Task: estimate the ωB97M-V/SMD//B3LYP-D4 result for the aqueous cleavage of the Si-Ge bond of SiH2(GeH3)-GeH3 (a cluster model of SiGe) by HF2⁻ (1 further explicit water, etchant at 1 mol/L, associative path) (remark: this method missed its lab check; a lower path may exist; with so few waters the barrier may be far off; ωB97M-V's barriers for Ge and SiGe are far above those from measured etch rates).
Answer: Gibbs free energy barrier at 25 °C (largest rise from the reactants or any preceding minimum) 96.7 kJ mol⁻¹, log10 of the Eyring rate constant per bond (s⁻¹) at 25 °C and 1 M etchant -4.1 and base-10 logarithm of the second-order rate constant per bond in L/(mol·s) from the Eyring equation at 25 °C and infinite dilution -4.1

Q: What does r2SCAN-D4/SMD//B3LYP-D4 give for aqueous oxidation of a corner SiH-Si linkage in an H-terminated 10-atom Si cluster that represents the (111) surface, by the ClO⁻ ion (3 extra explicit H2O, [etchant] = 1 M, multistep oxidation pathway) (remark: this method missed its lab check; only the oxidant's O transfer was searched, and its Cl transfer may be much faster)?
A: The Gibbs free energy barrier at 25 °C (largest rise from the reactants or any preceding minimum) is 43.1 kJ mol⁻¹ and the log10 of the Eyring rate constant per bond (s⁻¹) at 25 °C and 1 M etchant is 5.2.

Task: estimate the ωB97M-V/C-PCM//B3LYP-D4 result for the aqueous cleavage of the Si-N bond of Si(OPO(OH)2)(OH)2-NHSiH3 (a cluster model of nitride in phosphoric acid) by HF with H3PO4 (associative reaction path, 1 M etchant as a preformed complex, 3 added explicit waters) (remark: this method missed its lab check; ωB97M-V's Si-N barriers are far below those from measured etch rates).
Answer: Δ‡G at 25 °C (greatest increase from the reactants or any preceding local minimum, counting those off the path) 68.2 kJ mol⁻¹ and log10 of the per-bond transition state theory rate in s⁻¹ at 25 °C with 1 M preformed etchant complex 0.8

Task: estimate the r2SCAN-D4/SMD//B3LYP-D4 result for the aqueous oxidation of the Si-As bond of SiH2(OH)-AsH2 (a cluster model of arsenic-doped silicon) by H2O2 with HCl (3 additional explicit waters, 1 M preassociated etchant, alternative (not the lowest) path, multistep oxidation) (remark: this method missed its lab check).
Answer: Gibbs free energy barrier at 25 °C (largest rise from the reactants or any preceding minimum) 53.8 kJ mol⁻¹

Q: What does PBE0-D3(BJ)/SMD//B3LYP-D4 give for the aqueous cleavage of the Si-O bond of SiF3-OSi(OH)3 (a cluster model of SiO2) by water (4 further explicit waters, in pure water, associative path) (remark: this method missed its lab check)?
A: The Gibbs free energy barrier at 25 °C (largest rise from the reactants or any preceding minimum) is 39.7 kJ mol⁻¹ and the base-10 logarithm of the per-bond Eyring rate (s⁻¹) in neat water at 25 °C is 5.8.

Q: What does ωB97M-V/SMD//B3LYP-D4 give for the aqueous cleavage of the Ti-N bond of Ti(OOH)(OH)2-NHTi(OH)3 (a cluster model of titanium nitride in peroxide) by HF (microsolvated by 3 extra waters, 1 mol/L etchant, metal binds the entering ligand first) (remark: this method missed its lab check; the metal has fewer neighbors than in many solids, so may react far more easily than its film; the metal may hold too few waters; ωB97M-V's barriers on metals are below measured ones; forms with a further bridge, which can be much lower, were left out)?
A: The Gibbs free energy barrier at 25 °C (largest rise from the reactants or any preceding minimum) is 24.0 kJ mol⁻¹ and the log10 of the Eyring rate constant per bond (s⁻¹) at 25 °C and 1 M etchant is 8.6.

Task: estimate the LC-ωPBE-D3(BJ)/SMD//B3LYP-D4 result for the aqueous cleavage of the Si-H bond of SiH-H on an edge of a ten-atom cage cut from silicon and capped with H, as on a (100) face (a cluster model of silicon) by HF2⁻ with NH4⁺ (associative reaction path, 1 M etchant as a preformed complex, 3 added explicit waters) (remark: this method missed its lab check).
Answer: Gibbs free energy barrier at 25 °C (largest rise from the reactants or any preceding minimum) 88.6 kJ mol⁻¹ and log10 of the per-bond transition state theory rate in s⁻¹ at 25 °C with 1 M preformed etchant complex -2.7

Q: What does r2SCAN-D4/SMD//B3LYP-D4 give for H2O cleavage of the Si–O bond of SiF$_2$–O within the ring SiF$_2$O(SiH$_2$O), a strained SiO$_2$ model cluster, with H$_3$PO$_4$ assistance in aqueous solution (microsolvated by 3 extra waters, 1 mol/L etchant, associative route) (remark: this method missed its lab check; rough, as its top isn't a saddle)?
A: The Gibbs free energy barrier at 25 °C (largest rise from the reactants or any preceding minimum) is 25.0 kJ mol⁻¹ and the log10 of the Eyring rate constant per bond (s⁻¹) at 25 °C and 1 M etchant is 8.4.

Q: What does ωB97M-V/SMD//B3LYP-D4 give for the reaction of Si(OSiH$_3$)$_2$(OH)–OH (model compound for SiO$_2$) with H$_3$PO$_4$ and the H$_3$O⁺ ion that cleaves the Si–O linkage in water (associative reaction path, 1 M etchant as a preformed complex, 3 added explicit waters) (remark: this method missed its lab check)?
A: The Gibbs free energy barrier at 25 °C (largest rise from the reactants or any preceding minimum) is 68.7 kJ mol⁻¹ and the log10 of the per-bond transition state theory rate in s⁻¹ at 25 °C with 1 M preformed etchant complex is 0.8.

Task: estimate the PBE0-D3(BJ)/SMD//B3LYP-D4 result for the aqueous cleavage of the Si-C bond of Si(OH)2-CH2 in the ring Si(OH)2CH2(SiH2CH2) (a cluster model of SiC or SiCO) by water (pure water, 3 explicit water molecules added, direct reaction, no adduct formed) (remark: this method missed its lab check).
Answer: Gibbs free energy barrier at 25 °C (largest rise from the reactants or any preceding minimum) 119.4 kJ mol⁻¹ and base-10 logarithm of the per-bond Eyring rate (s⁻¹) in neat water at 25 °C -8.1

Task: estimate the ωB97M-V/C-PCM//B3LYP-D4 result for the aqueous oxidation of the Si-C bond in Si(OH)F$_2$-CH$_3$, a cluster model of a low-k organosilicate, by H$_2$O$_2$ with F⁻ (extra explicit H2O: 3, etchant: 1 M and preassociated, oxidation: multistep) (remark: this method missed its lab check; probably too high, as this functional overestimates saddles with a long O-O bond).
Answer: Gibbs free energy barrier at 25 °C (largest rise from the reactants or any preceding minimum) 128.5 kJ mol⁻¹ and log10 of the per-bond transition state theory rate in s⁻¹ at 25 °C with 1 M preformed etchant complex -9.7

Task: estimate the LC-ωPBE-D3(BJ)/SMD//B3LYP-D4 result for the oxidation by H$_2$O$_2$(aq) combined with F⁻ of the germanium-silicon bond in the Ge(SiH$_3$)$_3$-SiH$_3$ cluster used to model SiGe (extra explicit H2O: 3, etchant: 1 M and preassociated, oxidation: multistep) (remark: this method missed its lab check; ωB97M-V's barriers for Ge and SiGe are far above those from measured etch rates).
Answer: Gibbs free energy barrier at 25 °C (largest rise from the reactants or any preceding minimum) 125.5 kJ mol⁻¹ and log10 of the per-bond transition state theory rate in s⁻¹ at 25 °C with 1 M preformed etchant complex -9.2

Task: estimate the ωB97M-V/SMD//B3LYP-D4 result for the aqueous oxidation of the Si-Sb bond of Si(OH)3-SbH2 (a cluster model of antimony-doped silicon) by peracetic acid (with 3 more explicit water molecules and 1 mol dm⁻³ etchant, oxidation in more than one step, not the most favourable route found) (remark: this method missed its lab check).
Answer: Gibbs free energy barrier at 25 °C (largest rise from the reactants or any preceding minimum) 81.2 kJ mol⁻¹

Q: What does LC-ωPBE-D3(BJ)/SMD//B3LYP-D4 give for Si–Ge scission in SiGe by F⁻(aq) with NH$_4$⁺(aq) (cluster model: SiH(OH)$_2$-GeH$_3$) (associative reaction path, 1 M etchant as a preformed complex, 3 added explicit waters) (remark: this method missed its lab check; ωB97M-V's barriers for Ge and SiGe are far above those from measured etch rates)?
A: The Gibbs free energy barrier at 25 °C (largest rise from the reactants or any preceding minimum) is 52.7 kJ mol⁻¹ and the log10 of the per-bond transition state theory rate in s⁻¹ at 25 °C with 1 M preformed etchant complex is 3.6.

Task: estimate the ωB97M-V/C-PCM//B3LYP-D4 result for the aqueous cleavage of the Si-O bond of Si(OH)3-OGe(OH)3 (a cluster model of SiGe's oxide) by HF with H3PO4 (3 further explicit waters, etchant at 1 mol/L, its parts already together, associative path) (remark: this method missed its lab check).
Answer: Gibbs free energy barrier at 25 °C (largest rise from the reactants or any preceding minimum) 75.0 kJ mol⁻¹ and log10 of the per-bond transition state theory rate in s⁻¹ at 25 °C with 1 M preformed etchant complex -0.3

Task: estimate the ωB97M-V/C-PCM//B3LYP-D4 result for H$_3$PO$_4$ attack on a Si(OH)$_3$-OSi(OH)$_3$ cluster representing SiO$_2$ with Si–O bond rupture in aqueous medium (microsolvated by 2 extra waters, 1 mol/L etchant, associative route) (remark: this method missed its lab check).
Answer: Gibbs free energy barrier at 25 °C (largest rise from the reactants or any preceding minimum) 67.5 kJ mol⁻¹ and log10 of the Eyring rate constant per bond (s⁻¹) at 25 °C and 1 M etchant 1.0